Simulation summary

| formula | case | functional | H–Cl separation for the bond created by the reaction [Å] | Mayer bond order of the H–Cl bond formed in the reaction |
|---|---|---|---|---|
| reactant complex of the gas-phase silylation Ni(tmeda)Cl2 + SiH2Cl2 → Ni(SiHCl2)(tmeda)Cl + HCl | triplet; tmeda: tetramethylethylenediamine | ωB97X-D3(BJ) | 2.96 | 0.00 |